{"formula": "YAl3N4", "sg": "Cm", "case": "chromium-on-yttrium substitution, an ordered alloy", "xc": "DD-RSH-CAM", "remark": "less sure for a partly filled d or f shell; this method missed its lab check", "donor level (+/0) above E_v [eV]": 2.17, "donor level (+/0) below E_c [eV]": 2.10, "acceptor level (0/−) above E_v [eV]": 3.49, "acceptor level (0/−) below E_c [eV]": 0.78}
{"formula": "ferroelectric lithium tantalate", "case": "molybdenum interstitial", "xc": "HSE06 hybrid DFT", "remark": "a lower state may be missing; less sure for a partly filled d or f shell; an unsure finite-size correction; the host's gap is unsure; the guest may have taken a host atom's site; this method missed its lab check", "transition level (6+/5+) above E_v [eV]": 2.23, "transition level (6+/5+) below E_c [eV]": 3.26}
{"formula": "3C-gallium(III) phosphide", "case": "hafnium-on-gallium substitution", "xc": "DD-RSH-CAM", "remark": "spin-orbit coupling matters here, and is left out; less sure for a partly filled d or f shell; this method missed its lab check", "donor level (+/0) above E_v [eV]": 1.64, "donor level (+/0) below E_c [eV]": 0.67, "acceptor level (0/−) above E_v [eV]": 2.14, "acceptor level (0/−) below E_c [eV]": 0.17}
{"formula": "α-quartz germania", "case": "silicon interstitial", "xc": "DD-RSH-CAM", "remark": "a lower state may be missing; the host's gap may be too wide; the guest may have taken a host atom's site; this method missed its lab check", "transition level (4+/2+) above E_v [eV]": 3.45, "transition level (4+/2+) below E_c [eV]": 5.21}
{"formula": "B4C", "sg": "Cm", "case": "As on C's site, on the 2a site with 6 B neighbours at a mean 1.74 Å", "xc": "DD-RSH-CAM", "remark": "this method missed its lab check", "transition level (+/−) above E_v [eV]": 3.22, "transition level (+/−) below E_c [eV]": 0.80}
{"formula": "CuAu-ordered Ga0.5Al0.5As", "sg": "P-4m2", "case": "chlorine-on-arsenic substitution, an ordered alloy", "xc": "DD-RSH-CAM", "remark": "a less sure level", "transition level (2+/0) above E_v [eV]": 1.27, "transition level (2+/0) below E_c [eV]": 0.76}
{"formula": "interstitial Sr in organosilicate glass (SiCOH) with a methyl-to-Si ratio of 1", "case": "mean over cells' lowest sites", "xc": "r2SCAN meta-GGA", "remark": "not checked against measurements; the glass is a bond-switching model", "transition level (2+/0) above E_v [eV]": 3.46}
{"formula": "extra La atom in OSG (SiCOH) in which one quarter of the bridges are CH2", "case": "mean over cells' lowest sites", "xc": "r²SCAN+rVV10 on r²SCAN geometries", "remark": "not checked against measurements; the glass is a bond-switching model", "triple donor level (3+/2+) above E_v [eV]": 1.51, "double donor level (2+/+) above E_v [eV]": 1.66, "donor level (+/0) above E_v [eV]": 4.23}
{"formula": "h-boron nitride", "case": "iron interstitial", "xc": "HSE06 hybrid DFT", "remark": "a lower state may be missing; less sure for a partly filled d or f shell; the host's gap may be too narrow; this method missed its lab check", "double donor level (2+/+) above E_v [eV]": 0.93, "double donor level (2+/+) below E_c [eV]": 4.58, "donor level (+/0) above E_v [eV]": 3.37, "donor level (+/0) below E_c [eV]": 2.14}
{"formula": "wurtzite AlN", "sg": "P63mc", "case": "B on Al's site next to a vacancy of Al, in its lowest form at each charge", "xc": "r2SCAN meta-GGA", "remark": "not checked against measurements", "double acceptor level (−/2−) above E_v [eV]": 1.97, "pressure coefficient of the (-1/-2) transition level relative to the valence band maximum [meV/GPa]": 10, "rate of change with pressure of E_C − E_T for the (-1/-2) level [meV/GPa]": 32}
{"formula": "monoclinic HfO2", "sg": "P21/c", "case": "interstitial Ti", "xc": "DD-RSH-CAM", "remark": "a lower state may be missing; less sure for a partly filled d or f shell; this method missed its lab check", "transition level (4+/3+) above E_v [eV]": 2.74, "transition level (4+/3+) below E_c [eV]": 4.04, "triple donor level (3+/2+) above E_v [eV]": 4.07, "triple donor level (3+/2+) below E_c [eV]": 2.71, "double donor level (2+/+) above E_v [eV]": 4.95, "double donor level (2+/+) below E_c [eV]": 1.83}
{"formula": "alpha-germanium monotelluride", "case": "chlorine-on-tellurium substitution", "xc": "r²SCAN+rVV10 with HSE06 band edges + a hydrogenic model with r²SCAN's band mass", "remark": "spin-orbit coupling matters here, and is left out; this method missed its lab check", "donor level (+/0) above E_v [eV]": 0.72, "donor level (+/0) below E_c [eV]": 0.00}
{"formula": "phosphorus ad-atom on a single freestanding sheet of 2H-phase MoSe2", "xc": "r²SCAN+rVV10", "remark": "the same atoms are lower as another defect; such values missed their lab check", "donor level (+/0) above E_v [eV]": 0.17, "donor level (+/0) below E_c [eV]": 1.40, "position of the +1/0 defect transition level relative to E_vac [eV]": -5.41, "acceptor level (0/−) above E_v [eV]": 1.43, "acceptor level (0/−) below E_c [eV]": 0.14, "position of the 0/-1 defect transition level relative to E_vac [eV]": -4.15}
{"formula": "interstitial Mo in fluorinated silica glass (SiOF) containing 7% F", "case": "mean over cells' lowest sites", "xc": "r²SCAN+rVV10 on r²SCAN geometries", "remark": "not checked against measurements; the glass is a bond-switching model", "triple donor level (3+/2+) above E_v [eV]": 0.14, "double donor level (2+/+) above E_v [eV]": 2.21, "donor level (+/0) above E_v [eV]": 3.79}
{"formula": "ZrO2", "sg": "Pca21", "case": "interstitial Ni", "xc": "DD-RSH-CAM", "remark": "a lower state may be missing; less sure for a partly filled d or f shell; a charge may not be stable; this method missed its lab check", "transition level (4+/3+) above E_v [eV]": 0.52, "transition level (4+/3+) below E_c [eV]": 5.95, "triple donor level (3+/2+) above E_v [eV]": 0.68, "triple donor level (3+/2+) below E_c [eV]": 5.78}
{"formula": "rock-salt magnesia", "case": "zirconium-on-magnesium substitution, in its lowest form at each charge", "xc": "DD-r²SCAN", "remark": "not checked against measurements", "donor level (+/0) above E_v [eV]": 7.02, "pressure coefficient of the (+1/0) transition level relative to the valence band maximum [meV/GPa]": 7, "rate of change with pressure of E_C − E_T for the (+1/0) level [meV/GPa]": 58}